First-principles data

Formula; System; Theory; Remark; Result
gas-phase abstraction reaction of AlH(CH3)2 with OH to give AlH(CH2)(CH3) and H2O; -; CCSD(T)//ωB97X-D3(BJ); -; ΔH_rxn at 298 K -86.9 kJ/mol
the gas-phase reaction CH2CHCHCCCH2 → CH2CHCCCCH + H2; -; CCSD(T)//PBE0-D3(BJ); not checked against measurements; enthalpy of reaction at 298 K 137.6 kJ/mol
ligand redistribution MoOCl4(g) + BH3(g) → MoH(O)Cl3(g) + BH2Cl(g); -; r²SCAN-D4//ωB97X-D3(BJ); not checked against measurements; ΔH_rxn at 298 K -34.9 kJ/mol
the gas-phase ligand exchange MoO2Cl2 + SiH2I2 → MoO2ClI + SiH2ClI; -; CCSD(T)//ωB97X-D3(BJ); not checked against measurements; ΔH_rxn at 298 K -18.1 kJ/mol
protonolysis reaction ZnCl2(g) + HCOOH(g) → Zn(HCOO)Cl(g) + HCl(g); -; r²SCAN-D4//ωB97X-D3(BJ); -; ΔH_rxn at 298 K 24.3 kJ/mol
the gas-phase ligand exchange Ga(CH3)3 + TiCl4 → Ga(CH3)2Cl + Ti(CH3)Cl3; -; ωB97M-V//ωB97X-D3(BJ); not checked against measurements; "ΔH_rxn at 298 K -3.5 kJ/mol; ΔrG(100 °C, 1 bar) -9.7 kJ/mol; ΔrG(200 °C, 1 bar) -11.9 kJ/mol; ΔrG(300 °C, 1 bar) -14.1 kJ/mol; ΔrG(400 °C, 1 bar) -16.5 kJ/mol"
gas-phase reaction Al(CH3CH(CH2)CH3)2(CH2CHCH2) → Al(CH3CH(CH2)CH3)(CH2CHCH2)(CH3CHCH2) + CH3; -; RPBE//PBE0-D3(BJ); not checked against measurements; enthalpy of reaction at 298 K 265.1 kJ/mol
gas-phase reaction Sc(NiPr2)3 → Sc(NHiPr)(NiPr2)2 + propene; -; r²SCAN-D4//PBE0-D3(BJ); not checked against measurements; enthalpy of reaction at 298 K 66.6 kJ/mol
gas-phase reaction AlH2(iPr-amd) → AlH2(CH3) + CH3CH(CH3)NC(CH3)NCHCH3; iPr-amd: N,N'-diisopropylacetamidinate; RPBE//PBE0-D3(BJ); the same calculation in ωB97M-V missed its lab check; enthalpy of reaction at 298 K 204.4 kJ/mol
gas-phase reaction MoOF4 + SiF(OH)(OSiH3)2 → MoO(OSiF(OSiH3)2)F3 + HF; "second reactant: a molecular model of a silanol beside a fluoride; surface modeled: silica"; PBE0-D3(BJ)//ωB97X-D3(BJ); "not checked against measurements; the new group bends back onto the metal, which a surface may not allow"; ΔH_rxn at 298 K -5.1 kJ/mol
gas-phase Si2H6 activation by NiCl2 through oxidative addition to yield Ni(SiH3)2Cl2; -; PBE0-D3(BJ)//ωB97X-D3(BJ); the same calculation in ωB97M-V missed its lab check on transition metals' reaction enthalpies; ΔH_rxn at 298 K -15.9 kJ/mol
gas-phase reaction Ru(iPr-amd)3 + H2O → Ru(OH)(iPr-amd)2 + HiPr-amd; iPr-amd: N,N'-diisopropylacetamidinato; r²SCAN-D4//PBE0-D3(BJ); not checked against measurements; enthalpy of reaction at 298 K 82.8 kJ/mol
gas-phase silylation Rh(acac)3 + SiH4 → Rh(SiH3)(acac)2 + Hacac; Hacac: acetylacetone (enol), acac: acetylacetonate; PBE0-D3(BJ)//ωB97X-D3(BJ); not checked against measurements; ΔH_rxn at 298 K -14.4 kJ/mol
gas-phase reaction BH2F → BHF + H; -; ωB97M-V//PBE0-D3(BJ); not checked against measurements; enthalpy of reaction at 298 K 441.2 kJ/mol
the gas-phase oxidative addition Ru(C2H5)Cp(CO) + SiH2Cl2 → RuH(SiHCl2)(C2H5)Cp(CO); -; PBE0-D3(BJ)//ωB97X-D3(BJ); "the same calculation in ωB97M-V missed its lab check on transition metals' reaction enthalpies; the bond is only partly broken in the product"; ΔH_rxn at 298 K -123.8 kJ/mol
gas-phase HCl activation by Ru(CO)4 through oxidative addition to yield RuHCl(CO)4; -; ωB97M-V//ωB97X-D3(BJ); this method missed its lab check on transition metals' reaction enthalpies; "ΔH_rxn at 298 K -149.8 kJ/mol; ΔrG(100 °C, 1 bar) -94.8 kJ/mol; ΔrG(200 °C, 1 bar) -79.9 kJ/mol; ΔrG(300 °C, 1 bar) -65.0 kJ/mol; ΔrG(400 °C, 1 bar) -50.2 kJ/mol"